formula, system, theory, remark, result
2×1-reconstructed silicon (001) surface passivated with hydrogen, "neutral Sb atom on Si's site, 2.36 nm² supercell", HSE06-D3(BJ)//r²SCAN+rVV10, "r2SCAN+rVV10 missed its lab check; a state is metallic, and so sensitive to the k-mesh; its electronic state is in doubt", "segregation energy from the ninth atomic layer to the top atomic layer (negative if favourable) 0.42 eV; E(layer 2) − E(layer 9), negative if favorable -0.03 eV; E(layer 3, between dimer rows) − E(layer 9), negative if favorable -0.01 eV; third-layer under-dimer-row segregation energy relative to the ninth layer, negative if favourable 0.12 eV; segregation energy from the ninth atomic layer to the fourth atomic layer (between the dimer rows), negative if favorable -0.04 eV; segregation energy L9 → L4 (under a dimer row), negative if segregation is favoured 0.16 eV"
"clean Si(001)-2×1, strained by +1.5% in its plane", "neutral P atom on Si's site, 2.44 nm² supercell", r²SCAN+rVV10, "this method missed its lab check; the reference's carrier lies at the surface, so it depends on that one's depth", "segregation energy from the ninth atomic layer to the top atomic layer (negative if favourable) -1.11 eV; E(layer 2) − E(layer 9), negative if favorable -0.35 eV; E(layer 3, between dimer rows) − E(layer 9), negative if favorable 0.04 eV; third-layer under-dimer-row segregation energy relative to the ninth layer, negative if favourable -0.50 eV; segregation energy from the ninth atomic layer to the fourth atomic layer (between the dimer rows), negative if favorable -0.03 eV; segregation energy L9 → L4 (under a dimer row), negative if segregation is favoured -0.55 eV"
H-terminated 2×1 surface of 3C-SiC(001), "neutral Al atom on Si's site, 1.52 nm² surface cell", r²SCAN+rVV10, this method missed its lab check; a carrier lies partly on the slab's underside, "surface-layer segregation energy, referenced to the ninth layer, negative if favourable -0.16 eV; layer-9-to-layer-3 segregation energy, inter-row position, negative values favour segregation 0.14 eV; energy of the atom in the third layer under a dimer row relative to the ninth layer -0.04 eV; surface segregation energy from atomic layer 9 to atomic layer 1 (top layer = 1), with the site's H displaced to the gas as ½ H₂, negative if favourable -0.19 eV"
Ge(001)-2x1:H, "neutral Se atom on Ge's site, 1.28 nm² surface cell", r²SCAN+rVV10, this method missed its lab check; includes a rearrangement of the surface, "surface-layer segregation energy, referenced to the ninth layer, negative if favourable -0.93 eV; energy of the atom in the third layer under a dimer row relative to the ninth layer -0.65 eV"
"clean Si(001)-2×1, strained by +3.0% in its plane", "neutral Pb atom on Si's site, 2.51 nm² cell", RPBE//r²SCAN+rVV10, r2SCAN+rVV10 missed its lab check, "surface-layer segregation energy, referenced to the ninth layer, negative if favourable -1.75 eV; layer-9-to-layer-2 segregation energy, negative values favour segregation -0.54 eV; layer-9-to-layer-3 segregation energy, inter-row position, negative values favour segregation -0.50 eV; energy of the atom in the third layer under a dimer row relative to the ninth layer -0.20 eV; segregation energy from the ninth to the fourth atomic layer (between the dimer rows), negative if favourable -0.34 eV; ΔE_seg (L9 → L4, sub-dimer-row site), <0 favourable 0.06 eV"
Cl-covered Ge(001)-2×1, "neutral S atom on Ge's site, 1.28 nm² cell", rev-vdW-DF2//r²SCAN+rVV10, r2SCAN+rVV10 missed its lab check; includes a rearrangement of the surface; other bonds change too, "surface-layer segregation energy, referenced to the ninth layer, negative if favourable -0.96 eV"